Calculated properties

We ran r²SCAN on the (010) surface of WIrO4 (space group Cmmm) (6.7 Å film) and found that its average DOS within approximately ±0.2 eV of the Fermi level is 0.684 states/eV per atom.
We ran r2SCAN+SOC on orthorhombic Ge₂Ru₂Sr (space group Fddd) and found that its average DOS within approximately ±0.2 eV of the Fermi level is 0.246 states/eV per atom.
We ran HSE on the (010) surface of BaSr2RhO5 (space group Immm) (11.9 Å film) and found that its average DOS within approximately ±0.2 eV of the Fermi level is 0.059 states/eV per atom, its spin polarization ratio near the Fermi energy is -100 % and its maximum local spin moment is 0.788 μ_B.
We ran GGA-PBEsol on the (100) surface of tetragonal Ag₂PtY (space group I4/mmm) (t_film = 6.0 Å) and found that its average DOS within approximately ±0.2 eV of the Fermi level is 0.576 states/eV per atom.